{"compound": "orthorhombic Au2 Rb1 S2 Tl1", "space_group": "#38", "system": "197Au nuclear gamma resonance (NGR) spectrum", "method": "r²SCAN+rVV10", "quadrupole splitting (Au) [mm/s]": -5.67, "field gradient Vzz (Au) [×10²¹ V/m²]": -53.4, "field gradient's asymmetry (Au)": 0.08}
{"compound": "orthorhombic F2 I2 Os1", "space_group": "#65", "system": "189Os nuclear gamma resonance (NGR) spectrum", "method": "r²SCAN+rVV10", "quadrupole coupling (Os) [mm/s]": -4.79, "field gradient Vzz (Os) [×10²¹ V/m²]": -6.72, "field gradient's asymmetry (Os)": 0.35}
{"compound": "orthorhombic Ca2 Ge1 Sr1", "space_group": "#63", "method": "DFT-r2SCAN", "resistivity times mean free path along worst axis [×10⁻¹⁶ Ω m²]": 232, "spin polarisation of current [%]": 45}
{"compound": "I41md NbAs(001) on Pca21 CoAsS(010)", "method": "r²SCAN+rVV10", "remark": "this method failed a lab check: work of separation", "work of separation [J/m²]": 1.47}